First-principles data

La2InGa (space group Fm-3m), (110) surface, 8.1 Å film by DFT (PBEsol) -> density of states within about 0.2 eV of the Fermi level 1.239 states/eV per atom
La5AgZn4 (space group P4/mmm), (110) surface, 5.3 Å film by DFT (r2SCAN) (remark: doubtful: the cells may differ in a second way, such as a distortion that only some of them made, so their differences needn't come from the stated change) -> density of states within about 0.2 eV of the Fermi level 1.365 states/eV per atom
MgNi4As2 (space group #136), (001) surface, film thickness 9.1 Å by OFR2 -> density of states within about 0.2 eV of the Fermi level 0.773 states/eV per atom
Sr2YCu3O6 (space group #123), (101) surface, film thickness 10.7 Å by BEEF-vdW (remark: doubtful) -> density of states within about 0.2 eV of the Fermi level 0.307 states/eV per atom
Zr3Au3Cu2 (space group #189), (10-10) surface, film thickness 17.8 Å by r2SCAN+D3(BJ)-ATM -> density of states within about 0.2 eV of the Fermi level 0.867 states/eV per atom
PtSn2V2Se10 (space group #8), 2D sheet, number of layers: 1 by DFT-LDA (remark: not the ground state) -> density of states within about 0.2 eV of the Fermi level 0.582 states/eV per atom, spin polarisation near the Fermi level 59.20 %, largest spin moment on one atom 1.038 μB
IrRh3 (space group #139), (100) surface, film thickness 3.8 Å by rev-vdW-DF2 -> density of states within about 0.2 eV of the Fermi level 1.996 states/eV per atom
Ti3Se2 (space group #139) by mBEEF -> density of states within about 0.2 eV of the Fermi level 0.406 states/eV per atom
Hf3S2Se3Te (space group #8) by DFT-LDA -> density of states within about 0.2 eV of the Fermi level 0.102 states/eV per atom
PdBiTe (space group #198), (001) surface, film thickness 10.0 Å by DFT (r2SCAN) -> density of states within about 0.2 eV of the Fermi level 0.439 states/eV per atom
La2Pd6Sn (space group #164), (10-11) surface, film thickness 7.7 Å by mBEEF -> density of states within about 0.2 eV of the Fermi level 0.415 states/eV per atom
Ti2CoIn (space group #12), (100) surface, film thickness 12.3 Å by DFT-LDA -> density of states within about 0.2 eV of the Fermi level 0.909 states/eV per atom
IrNi2Sb6 (space group #162), (10-10) surface, film thickness 11.5 Å by DFT (r2SCAN) -> density of states within about 0.2 eV of the Fermi level 0.510 states/eV per atom
Pt3Pd (space group #194), (10-10) surface, film thickness 9.4 Å by TASK (remark: doubtful) -> density of states within about 0.2 eV of the Fermi level 1.081 states/eV per atom
Ag3CuAl2, slab cut parallel to the (110) plane, thickness ≈ 9 Å, indices referred to the ordered cell by hybrid DFT (HSE06) (remark: doubtful) -> density of states within about 0.2 eV of the Fermi level 0.242 states/eV per atom
MgRh2Zn2 (space group #127) by r2SCAN+SOC -> density of states within about 0.2 eV of the Fermi level 0.318 states/eV per atom